{"compound": "Na2SO4", "space_group": "Pnma", "method": "DFT (r2SCAN)", "average QTAIM atomic volume of Na [Å³]": 8.5, "average QTAIM atomic volume of S [Å³]": 3.4, "average QTAIM atomic volume of O [Å³]": 16.5}
{"compound": "orthorhombic Ca3GaN3", "space_group": "Cmcm", "method": "r²SCAN with spin–orbit coupling", "band gap Eg including spin-orbit coupling (r2SCAN) [eV]": 0.81}
{"compound": "monoclinic ordered CuTe0.5Se1.5", "space_group": "Cc", "method": "hybrid DFT (HSE06)", "calculated Eg [eV]": 1.10}
{"compound": "cubic RuIrGaGe", "space_group": "F-43m", "method": "DFT (r2SCAN)", "small-sphere absorption in water over the 400–700 nm range [μm²/μm³]": 13, "small-sphere absorption in water over the 700–1350 nm range [μm²/μm³]": 6.5}
{"compound": "hexagonal Hf6PtSn2", "space_group": "P-62m", "method": "DFT (r2SCAN)", "small-sphere absorption in water over the 400–700 nm range [μm²/μm³]": 15, "small-sphere absorption in water over the 700–1350 nm range [μm²/μm³]": 4.9}
{"compound": "tetragonal Sr2PtAl7", "space_group": "P-4m2", "method": "DFT (r2SCAN)", "single-crystal elastic constant C11 [GPa]": 109, "single-crystal elastic constant C12 [GPa]": 36.3, "single-crystal elastic constant C13 [GPa]": 50.6, "single-crystal elastic constant C33 [GPa]": 122, "single-crystal elastic constant C66 [GPa]": 36.4}
{"compound": "monoclinic Tl2PbCeSe4", "space_group": "P2/m", "method": "r²SCAN with spin–orbit coupling", "spin splitting of the valence band [meV]": 0.00, "valence-band spin-splitting constant [eV Å]": 0.00, "conduction-band spin splitting Δc [meV]": 0.00, "SOC-induced spin-splitting parameter α (conduction band) [eV Å]": 0.00}
{"compound": "tetragonal La2Pt4Ga3As", "space_group": "P-4m2", "method": "DFT (r2SCAN)", "occupation n_4p per As atom": 3.4, "band center ε_4p − EF of occupied As states [eV]": -4.42}
{"compound": "tetragonal LaRh2SbP", "space_group": "P4/nmm", "method": "DFT (r2SCAN)", "modulus of the antimony nuclear quadrupole coupling e²Qq/h [MHz]": 8.26, "position of the highest-frequency peak in the antimony NQR spectrum [MHz]": 2.48, "Vzz at the P nucleus [×10²¹ V/m²]": -2.82, "(Vxx − Vyy)/Vzz at the P site": 0.00}
{"compound": "monoclinic Cs2SnBr4Cl2", "space_group": "C2/m", "method": "r²SCAN+rVV10", "valence-band separation Ev1 − Ev2 [eV]": 0.12}
{"compound": "monoclinic Na6ZnSi2", "space_group": "C2/m", "method": "DFT (r2SCAN)", "V/N [Å³/atom]": 24.3}
{"compound": "tetragonal BaAgAu2Ga", "space_group": "I-4m2", "method": "DFT (r2SCAN)", "real part of the dielectric constant at a wavelength of 633 nm": -10, "imaginary part of the dielectric function at 633 nm": 14}
{"compound": "monoclinic ordered Ba0.5Ca0.5LaTe2", "space_group": "P2/m", "method": "r²SCAN+rVV10", "Vzz at the Ba nucleus [×10²¹ V/m²]": 1.07, "(Vxx − Vyy)/Vzz at the Ba site": 0.68, "modulus of the barium nuclear quadrupole coupling e²Qq/h [MHz]": 6.09, "position of the highest-frequency peak in the barium NQR spectrum [MHz]": 3.27, "Vzz at the Ca nucleus [×10²¹ V/m²]": 0.11, "(Vxx − Vyy)/Vzz at the Ca site": 0.87}
{"compound": "triclinic C5H6N4", "space_group": "P-1", "method": "r²SCAN+rVV10", "single-crystal elastic constant C24 [GPa]": 0.1, "single-crystal elastic constant C25 [GPa]": 2.7, "single-crystal elastic constant C26 [GPa]": 0.4, "single-crystal elastic constant C34 [GPa]": -7.7, "single-crystal elastic constant C35 [GPa]": -3.7, "single-crystal elastic constant C36 [GPa]": -0.2}
{"compound": "monoclinic LiTl3Pa2Se6", "space_group": "C2/m", "method": "hybrid DFT (HSE06)", "calculated lowest direct bandgap [eV]": 2.14}
{"compound": "cubic Zr3Ni3As4", "space_group": "I-43d", "method": "DFT (r2SCAN)", "conduction-band effective mass [m_e]": 0.66}